DFT results

rigid-ion Morse (force field) run on ordered Mg₀.₆Zn₀.₄O (C2/m), +1.5% uniaxial strain along [001] finished: volume = 9 Å3/atom